DFT results

Crystal & Symmetry & Case & Method & Remark & net spin magnetization integrated over the cell [Bohr magnetons] & max. atomic spin moment m$_{s}$ [Bohr magnetons] \\
\hline
MnFe$_{2}$Al & Immm & neutral Al vacancy (VAl), +0.75% biaxial strain in the (100) plane (cubic {110}), 32-atom supercell & PBEsol & doubtful: the moment doesn't fit the electron count, so bands are partly filled on this k-mesh & 1.924 & 2.046 \\
WMoS3Te & P3m1 & neutral Mo-on-S antisite (site 3 of 3), 24-atom cell & LDA & - & 2 & 1.294 \\
ordered SrSe$_{0.5}$S$_{0.5}$ & P4/nmm & neutral Sr vacancy (VSr) (next to 1 S and 5 Se), 32-atom supercell & PBE+D3 & doubtful: the moment doesn't fit the electron count, so bands are partly filled on this k-mesh & 1.542 & 0.506 \\
Si$_{6}$Ge$_{5}$Sn & P3m1 & neutral Ge vacancy (VGe) (site 1 of 5), 36-atom supercell & PBE & doubtful: the moment doesn't fit the electron count, so bands are partly filled on this k-mesh & 0.667 & 0.045 \\